transition state of the gas-phase protolysis Rh(EtCp)(CO)2 + HCOOH → Rh(HCOO)(CO)2 + EtCpH, singlet path; EtCpH: 1-ethylcyclopentadiene; ωB97X-D3(BJ); H-C distance (forming bond): 1.45 Å; forming-bond H-C Mayer BO: 0.43